Task: estimate the DFT-r2SCAN result for LaLuNSeF in C2/m, no. 12 (remark: doubtful: the cell and its end members may not have kept one structure).
Answer: formation energy referenced to the C2/m phases of La2NSeF and Lu2NSeF 70.01 meV/atom